Simulation summary

Compound	Symmetry	System	Theory	Remark	Result
ordered Hf₀.₅Zr₀.₅Si	P4/mmm, tetragonal	+3% [100] uniaxial strain, lateral dimensions fixed	DFT (r2SCAN)	-	mean density of states in a window of roughly ±0.2 eV centred on EF 0.213 states/eV per atom; average band velocity magnitude at EF 4.266 10⁵ m/s; strain energy Es 9.264 meV atom⁻¹; tension-positive uniaxial stress 5.106 GPa
Pd₆Ba₂GeAs	R3̄m, rhombohedral	-	DFT (PBEsol)	-	lowest optical-branch frequency at the BZ center (negative for an imaginary mode) 42.67 cm⁻¹
Zn₅MgS₆	C222, orthorhombic	-3% uniaxial deformation along [001]	hybrid DFT (HSE06)	-	calculated electronic band gap 3.47 eV
Ag₃Rb₂CsAs₂	R3̄m, rhombohedral	-	PET-MAD-S 1.6 (machine-learned potential)	without LO-TO splitting	highest Γ-point phonon frequency 228 cm⁻¹